Crystal & Case & Theory & Remark & C_Q (e²qQ/h) of ¹⁷O [MHz] \\
\hline
a-InGaZnO$_{4}$ (low density, 5.53 g/cc) & O atom (bonded to 1 In, 1 Ga and 2 Zn; 3.32 Å from the defect) at interstitial H (charge +1; as a hydroxyl; nearest metals Ga at 2.4 Å, Ga at 2.5 Å, In at 2.7 Å, Ga at 2.8 Å and In at 3.5 Å) & HSE06 on r2SCAN geometries & such values missed their lab check; a learned potential made the glass & -3.32 \\